Simulation summary

Task: estimate the r²SCAN result for Zr2C [P-3m1] (on the lattice of Nb2C).
Answer: lowest optical phonon at the zone centre (negative if imaginary) 207.4 cm⁻¹

Task: estimate the HSE06 result for Al6Ni2PtCoRu2 [I4mm].
Answer: magnetic moment 0.1 μB/atom